First-principles data

SrCo2 (space group Fd-3m, no. 227) was studied in DFT-PBEsol, where its bulk modulus B equals 81 GPa.